[B2GP-PLYP-D3(BJ)//ωB97X-D3(BJ)] dissociative electron attachment to gas-phase VO(OH)₂ yielding V(OH)₂⁻ + O (remark: not checked against measurements; a ground state's spin is unsure): 0 K thermochemical limit for the reaction = 6.20 eV
[ωB97X-D3(BJ)] gaseous TaEtCl⁺, triplet, rearranged, cation of: chloro(ethyl)tantalum: zero point energy (ZPE) = 1.752 eV
[HSE06-D3(BJ)//r2SCAN+rVV10] Cu₂O bulk (space group Pn-3m), etch reaction 1/2 Cu2O(s) + Htfac(g) → Cu(tfac)(g) + 0.5 H2O(g) (tfac = trifluoroacetylacetonate) (remark: only r2SCAN+rVV10 has a lab check's verdict): energy of the overall reaction per atom removed = 1.82 eV
[r2SCAN-D4//PBE0-D3(BJ)] the gas-phase reaction V(NtBu)Me3 → V(NtBu)Me2 + Me: bond dissociation enthalpy (BDE) at 298 K = 244.6 kJ mol⁻¹